With rMS-RPBEl, we obtain for a (001) slab of Ti2Rh3 in I4/mmm (thickness t = 14.9 Å) a density of states within about 0.2 eV of the Fermi level of 0.656 states/eV per atom.

With AM05, we obtain for Cs2PbGeSb2 in Cm (remark: doubtful: it includes the strain energy of another functional's geometry) an energy of mixing from CsGeSb and CsPbSb in the P63mc structure of 13.48 meV/atom.

Calculations on S replacing As (site 4 of 8) in In3Ga2Al3As8 in Cm (site fraction 1/24) with SOGGA yield a calculated gap between filled and empty levels of 0.000 eV.

Calculations on Ni replacing Rh in RuRhAl2 in Fm-3m (site fraction 1/8) with HSE06 hybrid DFT (remark: doubtful) yield a density of states within about 0.4 eV of the Fermi level of 0.224 states/eV per atom.

Calculations on the (100) surface of In2GaAsSb2 in I-4m2 (4.4 Å film) with mBEEF yield an electron affinity of 4.07 eV.

Calculations on CrAlSe3 in P2_1/m with TASK yield an electron effective mass of 1.02 electron masses.

With GAM, we obtain for a (10-10) slab of GaAl2C in P6_3/mmc (thickness t = 13.2 Å) a work function of 3.77 eV.

With r2SCAN meta-GGA, we obtain for a neutral Ni vacancy (next to 8 Al, 2 Co and 4 Ni) in IrCo2Ni2Al5 in P4mm (40-atom cell) a mean outward shift of the defect site's first shell of neighbours of -0.016 Å and a largest shift of a host atom of 0.058 Å.

Calculations on Mg4Al2Ta2SeN7 in Cm (close pair) with rMS-RPBEl (remark: doubtful: it includes the strain energy of another functional's geometry) yield an interaction energy of the pair (negative for attraction) of 0.297 eV.

With WC, we obtain for HfZrSiGeO8 in I-4m2 a calculated band gap of 4.88 eV.

Calculations on a neutral Tl monovacancy in CsTlO2 in R-3m (simulation box of 28 atoms) with r2SCAN meta-GGA yield a mean outward shift of the defect site's first shell of neighbours of 0.365 Å and a largest shift of a host atom of 0.406 Å.

Calculations on a sheet of HfVSe3Te in Cm (2 layers) with HSE06+D3(BJ) (remark: doubtful) yield a work function of 5.75 eV.

Calculations on a thin film exposing the (11-20) face of Mg2LaZn2Sn2 (around 9 Å in thickness, indices relative to the ordered structure's axes, outermost Mg exchanged for Cd) with DFT (PBEsol) (remark: doubtful: the cells may differ in a second way, such as a distortion that only some of them made, so their differences needn't come from the stated change) yield a density of states within about 0.2 eV of the Fermi level of 0.360 states/eV per atom.

With DFT-LDA, we obtain for a neutral H monovacancy (site 3 of 5) in InNH5OF4 in P-1 (simulation box of 24 atoms) a net spin moment of the cell of 1 μB and a largest spin moment on one atom of 0.648 μB.

Calculations on a neutral Y monovacancy in Y3Fe4Si4 in I-43m (33-atom cell, chemical potentials of the pure elements) with PET-OMat-S (machine-learned potential) yield a formation energy of 3.29 eV.

Calculations on Pd replacing Sn in rock-salt SnTe in Fm-3m (site fraction 1/16) with PBEsol+DMFT yield a largest lasting moment of a d shell in the paramagnet of 0.057 μB and a largest instantaneous moment of a d shell of 0.511 μB.